First-principles data

Task: estimate the DFT (PBEsol) result for HfThBr8 [No. 119].
Answer: θ$_{D}$ from the mean sound velocity 197.1 K

Q: What does MACE-MPA-0 (machine-learned potential) give for AlGaBP$_{3}$ [P3m1, no. 156] (+1.5% equibiaxial strain in (0001), other strain components zero)?
A: The elastic strain energy is 4.898 meV atom⁻¹ and the average of the two in-plane principal stresses (tension taken as positive) is 2.869 GPa.

Task: estimate the r2SCAN meta-GGA result for Ti6PtSn [Pm-3].
Answer: electron-phonon coupling strength λ 0.681 and electron mean free path at 300 K 1.626 nm

Q: What does MACE-MPA-0 (machine-learned potential) give for Lu$_{2}$Ba$_{2}$O$_{5}$ [P4/mmm, no. 123] (under biaxial strain of +3% in the (001) plane)?
A: The elastic strain energy is 22.05 meV atom⁻¹ and the average of the two in-plane principal stresses (tension taken as positive) is 6.481 GPa.

Q: What does DFT-LDA give for K2NaAg3Sb2 [R-3m]?
A: The atomic volume is 27.0 Å³/atom.

Q: What does MACE-MPA-0 (machine-learned potential) give for Ga$_{2}$AlK$_{3}$O$_{6}$ [C2/m, no. 12]?
A: The B$_{0}$ is 109 GPa.

Task: estimate the DFT (PBEsol) result for Al$_{2}$Ir$_{5}$La [I4/mmm, no. 139] (in the LaPt$_{5}$Al$_{2}$ lattice) (remark: without LO-TO splitting).
Answer: highest optical phonon frequency at Γ 339 cm-1

Task: estimate the r²SCAN+rVV10 result for WHfSe$_{2}$Te$_{2}$ [P-6m2, no. 187].
Answer: frequency of the lowest Γ-point optical mode (negative values denote imaginary frequencies) 17.86 cm-1

Q: What does SG4 give for Sc6Ir3RuTl2 [I4mm]?
A: The formation energy per atom is -0.71 eV per atom.

Q: What does r2SCAN meta-GGA give for ordered Cs$_{0.5}$K$_{0.5}$NaTe [P4mm, no. 99]?
A: The electron effective mass is 0.26 m0.

Task: estimate the HSE06 hybrid DFT result for AuLaSi [P6$_{3}$mc, no. 186] (remark: without LO-TO splitting).
Answer: highest optical phonon frequency at Γ 283 cm-1

Task: estimate the HSE06 hybrid DFT result for InScCO [R-3m, no. 166].
Answer: computed lowest direct band-gap energy E$_{dir}$ 0.626 eV

Q: What does HSE12s give for Ir$_{3}$Pt$_{3}$V$_{2}$ [P-6m2, no. 187]?
A: The computed VBM–CBM gap is 0.00 eV.

Task: estimate the PBEsol+DMFT result for Ti2CoS3 [P6322] (remark: not the ground state).
Answer: largest long-lived d-shell local moment in the paramagnetic state 1.784 μ_B and largest equal-time local magnetic moment of any d shell 1.915 μ_B

Q: What does r²SCAN+D3(BJ) give for rubidium hydrogen sulfide [Cmcm, no. 63] (under biaxial strain of -1% in the (001) plane)?
A: The computed lowest direct band-gap energy E$_{dir}$ is 3.640 eV.

Q: What does TPSS give for SnHf$_{3}$S$_{8}$ [P2, no. 3]?
A: The electron effective mass is 0.60 m0.